BaYAgS₃ (space group C2/m) / r²SCAN+rVV10 / bulk modulus B0: 64 GPa
Y₁₁Nb₃O₂₄ (space group P1) / DFT-r2SCAN / bulk modulus B0: 155 GPa
Na₃MnAs₂ (space group Ibam) / DFT-r2SCAN / bulk modulus B0: 22 GPa
Ba3MgTe2O9 (space group P-3m1) / DFT-r2SCAN / bulk modulus B0: 123 GPa